Computed values

crystal & symmetry & system & functional & remark & result \\
\hline
Pb2STe & R3m & R3m order with 38% unlike pairs & HSE06 & - & energy measured from that of the R$\bar{3}$m ordering with an unlike-pair fraction of 25% -0.243 meV atom⁻¹ \\
Mg$_{2}$BaSi$_{2}$O$_{7}$ & C2/c & +4.5% biaxial strain in the (001) plane, other dimensions held & PBEsol & without LO-TO splitting & maximum zone-center phonon frequency (no LO-TO splitting) 1016 1/cm \\
AlGa$_{2}$InAs$_{4}$ & Pm & - & PBEsol & - & atomic volume 24.2 Å³/atom \\
IrAsF$_{6}$ & R$\bar{3}$ & - & r²SCAN & - & electron band mass 0.92 m₀ \\
GaCaGe & P6$_{3}$/mmc & - & PBEsol & - & enthalpy of formation -0.56 eV/atom \\
wurtzite cadmium sulfide & P6$_{3}$mc & - & PBEsol & - & lowest zone-center optical phonon frequency (negative if imaginary) 44.11 1/cm \\
Mn2RuSn & F-43m & spins up-up-down-down & WC & - & average DOS within approximately ±0.4 eV of the Fermi level 1.112 states/eV per atom; largest local spin magnetic moment μ$_{spin}$ 3.308 μ_B; relative total energy (ferromagnetic start = 0) -48.95 meV per Mn atom \\
ZnSnSSe & P3m1 & - & TASK & - & calculated bandgap energy 1.72 eV \\